Simulation summary

We ran r2SCAN on Bi₂EuO₄Br (space group P4/mmm) (for T = 300 K) and found that its median v_g (heat carriers, highest-κ direction) is 1.9 km/s and its median relaxation time of heat-carrying phonons along the highest-κ direction is 17 ps.

When MnOF (space group C2/m) is calculated with r2SCAN+U, the root-mean-square displacement of manganese atoms along a at 298 K is 0.086 Å, the RMS atomic displacement (Mn, b axis, 298 K) is 0.059 Å, the u_rms of Mn along c at 298 K is 0.061 Å, the root-mean-square displacement of oxygen atoms along a at 298 K is 0.117 Å, the RMS atomic displacement (O, b axis, 298 K) is 0.062 Å and the u_rms of O along c at 298 K is 0.069 Å.

We ran r2SCAN on Mg₂B₂₄C (space group P4̄n2) (remark: signs depend on the cell's orientation) and found that its ionic contribution to the Pockels coefficient r13 is 0.00 pm/V and its ionic contribution to the Pockels coefficient r51 is 0.02 pm/V.

We ran r2SCAN+rVV10 and r2SCAN on C9H20Br5N (space group I-4) (remark: signs depend on the cell's orientation) and found that its piezoelectric stress coefficient e14 is -0.04 C/m², its piezoelectric stress coefficient e15 is 0.01 C/m², its piezoelectric stress coefficient e31 is 0.04 C/m² and its piezoelectric stress coefficient e36 is -0.03 C/m².

We ran HSE06 + spin-orbit coupling on holes in Sn₂Mg₂As₃P (space group C2) and found that its maximum power factor divided by relaxation time at 300 K with a Seebeck coefficient magnitude of at least 100 μV/K is 7.6 ×10¹⁰ W/(m K² s) and its maximum power factor divided by relaxation time at 600 K with a Seebeck coefficient magnitude of at least 100 μV/K is 31 ×10¹⁰ W/(m K² s).

We ran r2SCAN + spin-orbit coupling on lutetium iridium boride (LuIr₃B₂) (space group P6/mmm) (remark: The undoped crystal's own electrons and holes change the coefficient by 10 μV/K or more up to 10²¹ per cm³ at 300 K, up to 10²¹ at 600 K and up to 10²¹ at 900 K, and the second set's often at heavier doping and lower temperature too. Those values, of which some even have their sign reversed, hang on the overlap, and on giving electrons and holes the same relaxation time. r2SCAN can close a real gap) and found that its intrinsic Seebeck coefficient along the a axis at 300 K is -5 uV/K, its intrinsic Seebeck coefficient along the a axis at 600 K is -12 uV/K, its intrinsic Seebeck coefficient along the a axis at 900 K is -20 uV/K, its thermopower S (undoped, c direction, 300 K) is -14 uV/K, its thermopower S (undoped, c direction, 600 K) is -27 uV/K and its thermopower S (undoped, c direction, 900 K) is -34 uV/K.

We ran r2SCAN on CsPr(CO3)2 (space group P-1) and found that its max. phonon frequency is 1592 cm⁻¹, its phonon band center is 514 cm⁻¹, its Θ_D from the first moment of the phonon DOS is 986 K, its maximum phonon gap is 340 cm⁻¹, its ZPE is 95.6 meV atom⁻¹ and its c_V(298 K) is 0.415 J/(g K).

When SrAuO2 (space group Pmma) is calculated with r2SCAN (remark: has imaginary modes; may be too low, without LO-TO splitting), the max. phonon frequency is 571 cm⁻¹.

When electrons in Ag3VSeS3 (space group R3m) is calculated with r2SCAN + spin-orbit coupling (remark: The undoped crystal's own electrons and holes change the coefficient by 10 μV/K or more up to 10¹⁸ per cm³ at 600 K and up to 10²⁰ at 900 K, and the second set's often at heavier doping and lower temperature too. Those values, of which some even have their sign reversed, hang on the gap, and on giving electrons and holes the same relaxation time. r2SCAN usually makes a gap too narrow. HSE06 gives these bands a gap of 1.67 eV; The electrons are so heavy that they may hop rather than move in bands, which the calculation assumes), the maximum S²σ/τ at 300 K is 26 ×10¹⁰ W/(m K² s), the maximum S²σ/τ at 600 K is 28 ×10¹⁰ W/(m K² s) and the maximum S²σ/τ at 900 K is 25 ×10¹⁰ W/(m K² s).

When holes in kesterite CZGSe is calculated with r2SCAN + spin-orbit coupling (remark: The undoped crystal's own electrons and holes change the coefficient by 10 μV/K or more up to 10¹⁹ per cm³ at 600 K and up to 10²⁰ at 900 K, and the second set's often at heavier doping and lower temperature too. Those values, of which some even have their sign reversed, hang on the gap, and on giving electrons and holes the same relaxation time. r2SCAN usually makes a gap too narrow. HSE06 gives these bands a gap of 0.99 eV), the S (900 K, doping 1e+18 cm⁻³) is -110 uV/K, the S (900 K, doping 1e+19 cm⁻³) is 79 uV/K, the S (900 K, doping 1e+20 cm⁻³) is 309 uV/K and the S (900 K, doping 1e+21 cm⁻³) is 155 uV/K.

When Li₂PO₂N (space group Cmc2₁) is calculated with r2SCAN, the Fröhlich polaron constant α of conduction electrons is 1.74, the stabilisation energy of the electron polaron is 178 meV, the e⁻ polaron eff. mass is 0.83 m_e, the Fröhlich polaron coupling constant for holes is 6.11 and the average energy of the polar longitudinal-optic modes is 100 meV.

When Sr₃LaC₂N₄F₅ (space group Cm) is calculated with r2SCAN, the high-frequency relative permittivity is 3.06, the ionic part of the relative permittivity is 8.12, the index of refraction (n) is 1.75, the linear birefringence is 0.205, the below-gap reflectance is 0.074 and the electronic dipole polarizability is 20.9 Å³ per formula unit.

When barium rhodium ruthenium oxide (BaRhRuO₆) (space group P312) (for T = 300 K) is calculated with r2SCAN, the median v_g (heat carriers, highest-κ direction) is 2.1 km/s and the median relaxation time of heat-carrying phonons along the highest-κ direction is 6.4 ps.

When hexagonal calcium hydride is calculated with r2SCAN + spin-orbit coupling, the S_undoped(600 K) with DOS scattering is 819 uV/K and the S_undoped(900 K) with DOS scattering is 569 uV/K.

We ran r2SCAN on matlockite-type strontium chlorofluoride (space group P4/nmm) and found that its phonon contribution to the Helmholtz free energy (T = 50 K) is 33 meV atom⁻¹, its phonon contribution to the Helmholtz free energy (T = 100 K) is 30 meV atom⁻¹, its phonon contribution to the Helmholtz free energy (T = 200 K) is 13 meV atom⁻¹, its phonon contribution to the Helmholtz free energy (T = 298 K) is -15 meV atom⁻¹, its phonon contribution to the Helmholtz free energy (T = 600 K) is -143 meV atom⁻¹ and its phonon contribution to the Helmholtz free energy (T = 1000 K) is -372 meV atom⁻¹.

We ran r2SCAN + spin-orbit coupling on electrons in ReTe2 (space group P-1) (remark: The undoped crystal's own electrons and holes change the coefficient by 10 μV/K or more up to 10¹⁹ per cm³ at 600 K and up to 10²⁰ at 900 K, and the second set's often at heavier doping and lower temperature too. Those values, of which some even have their sign reversed, hang on the gap, and on giving electrons and holes the same relaxation time. r2SCAN usually makes a gap too narrow. HSE06 gives these bands a gap of 0.81 eV) and found that its S (300 K, doping 1e+18 cm⁻³) is -587 uV/K, its S (300 K, doping 1e+19 cm⁻³) is -390 uV/K, its S (300 K, doping 1e+20 cm⁻³) is -203 uV/K and its S (300 K, doping 1e+21 cm⁻³) is -63 uV/K.